DFT results

Within r2SCAN+rVV10, orthorhombic P<sub>4</sub>S<sub>5</sub> [P2<sub>1</sub>2<sub>1</sub>2<sub>1</sub>] is found to have a volumetric mass density of 1.97 g/cm^3, an energy relative to the most stable decomposition products of 58 meV/atom and an energy of cohesion of 3.43 eV/atom. As measured, P4S5 (α, P21) has a density of 2.17 g/cm³ (298 K, monoclinic).
orthorhombic CN<sub>2</sub>O<sub>2</sub>Y<sub>2</sub> [Fmmm] was studied in r²SCAN, where its volumetric mass density equals 4.41 g/cm^3, its energy relative to the most stable decomposition products equals 76 meV/atom and its energy of cohesion equals 6.77 eV/atom.
Within r²SCAN, Al7O2F17 [Cc] is found to have a volumetric mass density of 3.31 g/cm^3, an energy relative to the most stable decomposition products of 36 meV/atom and an energy of cohesion of 5.52 eV/atom.
cubic MnV [Pm-3m] was studied in r²SCAN, where its volumetric mass density equals 6.68 g/cm^3, its energy of cohesion equals 4.17 eV/atom and its N(E<sub>F</sub>) equals 0.624 per eV per atom.
hcp Au (no spin) was studied in r2SCAN+rVV10, where its volumetric mass density equals 18.96 g/cm^3, its energy of cohesion equals 3.81 eV/atom and its N(E<sub>F</sub>) equals 0.279 per eV per atom. Experiment gives Au (Fm-3m) a cohesive energy of 368 kJ/mol (heat of sublimation). Experiment gives Au (fc cubic, Fm-3m) a density of 19.3 g/cm³ (293 K).
Sr3ZrSe5 [Pnma] was studied in r²SCAN, where its volumetric mass density equals 4.41 g/cm^3, its energy relative to the most stable decomposition products equals 120 meV/atom and its energy of cohesion equals 4.63 eV/atom.
Within r²SCAN, hexagonal Al<sub>3</sub>VZr<sub>2</sub> [P6<sub>3</sub>/mmc] is found to have a volumetric mass density of 4.86 g/cm^3, an energy relative to the most stable decomposition products of 9 meV/atom, an energy of cohesion of 5.00 eV/atom and a N(E<sub>F</sub>) of 0.20 per eV per atom.
Within r²SCAN, monoclinic CS<sub>5</sub>SrZr<sub>3</sub> [C2/m] is found to have a volumetric mass density of 4.35 g/cm^3, an energy relative to the most stable decomposition products of 69 meV/atom, an energy of cohesion of 5.88 eV/atom and a N(E<sub>F</sub>) of 0.15 per eV per atom.
Within r2SCAN+U, monoclinic GeO<sub>2</sub>Ti [P2/m] is found to have a volumetric mass density of 4.37 g/cm^3, an energy relative to the most stable decomposition products of 209 meV/atom and a N(E<sub>F</sub>) of 0.04 per eV per atom.
monoclinic AlCdCuS<sub>3</sub> [Cm] was studied in r²SCAN, where its volumetric mass density equals 4.05 g/cm^3, its energy relative to the most stable decomposition products equals 28 meV/atom and its energy of cohesion equals 3.79 eV/atom.
V5Au2Ge [I4/mcm] was studied in r²SCAN, where its volumetric mass density equals 9.76 g/cm^3, its energy of cohesion equals 4.38 eV/atom and its N(E<sub>F</sub>) equals 0.495 per eV per atom.
monoclinic Cu<sub>4</sub>Nb [P2/m] was studied in r²SCAN, where its volumetric mass density equals 9.07 g/cm^3, its energy relative to the most stable decomposition products equals 11 meV/atom, its energy of cohesion equals 4.40 eV/atom and its N(E<sub>F</sub>) equals 0.28 per eV per atom.
orthorhombic In<sub>2</sub>S<sub>3</sub> [Immm] was studied in r2SCAN+rVV10, where its volumetric mass density equals 4.75 g/cm^3 and its energy of cohesion equals 3.59 eV/atom. As measured, In2S3 (I41/amd) has a density of 4.63 g/cm³ and a cohesive energy of 3.45 eV per atom (heats of formation).
Within r²SCAN, triclinic Nb<sub>11</sub>O<sub>52</sub>Tc<sub>7</sub> [P1] is found to have a volumetric mass density of 3.49 g/cm^3, an energy relative to the most stable decomposition products of 12 meV/atom and an energy of cohesion of 5.93 eV/atom.
trigonal CoRu<sub>3</sub> [P-3m1] was studied in r²SCAN, where its volumetric mass density equals 11.62 g/cm^3, its energy relative to the most stable decomposition products equals 66 meV/atom, its energy of cohesion equals 5.84 eV/atom and its N(E<sub>F</sub>) equals 0.89 per eV per atom.
cubic CoPd<sub>4</sub>Sn<sub>4</sub>Zr<sub>4</sub> [P-43m] was studied in r²SCAN, where its volumetric mass density equals 8.40 g/cm^3, its energy relative to the most stable decomposition products equals 66 meV/atom, its energy of cohesion equals 5.11 eV/atom and its N(E<sub>F</sub>) equals 0.20 per eV per atom.